AlGaNiO4 (space group Imma) / HLE17 (remark: not the ground state) / calculated widest DOS gap near the Fermi level E_F: 2.108 eV / calculated energy of the lowest unoccupied state relative to the highest occupied state: 2.108 eV
In2AlNP2 (space group Imm2), (010) surface, 9.8 Å film / DFT (PBEsol) / surface formation energy: 0.9 J m⁻²
spinel ZnGa2O4 (space group Fd-3m), V substituting for Zn, 1 in 4 / r2SCAN meta-GGA / unit-cell edge length a: 8.371 Å / average of the 4 shortest interatomic distances from the doping site: 1.987 Å / relative variation of the volume per atom: 1.561 %
Al4Mg8Ca (space group C2/m), neutral oxygen interstitial, 26-atom cell, from the pure elements / HSE06 hybrid DFT (remark: doubtful: it includes the strain energy of another functional's geometry) / ΔE_f: -4.7 eV
Bi2MgTe4 (space group R-3m), neutral vacant bismuth site, 28-atom cell, from the pure elements / SevenNet-0 (machine-learned potential) (remark: doubtful: it includes the strain energy of another functional's geometry) / ΔE_f: 1.3 eV
TlMoOCl4, substitutional nitrogen impurity at the oxygen site in a sheet, 1 in 4 / r2SCAN meta-GGA / electron affinity: 6.1 eV
Co4YBaP4 (space group P4/mmm), neutral vacant yttrium site, 40-atom cell, from the pure elements / r2SCAN meta-GGA (remark: doubtful: the cells may be in different spin or electronic states, so their differences needn't come from the stated change) / ΔE_f: 2.9 eV
CuIr4 (space group I4/m), (101) surface, 6.4 Å film / r2SCAN meta-GGA / average nearest-neighbor distance: 2.523 Å / geometric slab thickness excluding atomic radii: 5.394 Å / minimum interatomic distance: 2.490 Å
SrPt2GaAl (space group I-4m2), (100) surface, 6.3 Å film / WC (remark: doubtful: it includes the strain energy of another functional's geometry) / surface formation energy: 1.2 J m⁻²
SrIr2GaSn (space group Cmme), Pb substituting for Sn, 1 in 6 / r2SCAN meta-GGA / unit-cell edge length a: 6.260 Å / length of lattice vector b: 6.266 Å / lattice constant c: 10.60 Å / average of the 5 shortest interatomic distances from the doping site: 2.708 Å / relative variation of the volume per atom: 0.601 %
ordered Hf0.5Zr0.5IBrCl (space group C2) / DFT-LDA (remark: doubtful) / electronic DOS in a window of about ±0.4 eV centered on the Fermi energy: 0.614 states/eV per atom
CrAgP2S6 (space group P2/c), two-dimensional crystal, 2 layers / rVV10 (remark: not the ground state) / electron effective mass: 1.36 m_0
InCu4Pd (space group F-43m), substitutional zinc impurity at the copper site, 1 in 16 / DFT (PBEsol) / substitutional energy: -0.3 eV
Os2NpSi2 (space group I4/mmm), (100) surface, 6.2 Å film / DFT-LDA (remark: doubtful: it includes the strain energy of another functional's geometry) / surface formation energy: 2.7 J m⁻²
ordered YSc1.5Al0.5N3 (space group C2), substitutional zirconium impurity at the scandium site (site 2 of 3), 1 in 12 / PET-OMAD-S (machine-learned potential) / substitutional energy: -0.3 eV
Be2Hf (space group P6/mmm), (11-20) surface, 9.4 Å film / r2SCAN meta-GGA / electronic DOS in a window of about ±0.2 eV centered on the Fermi energy: 0.886 states/eV per atom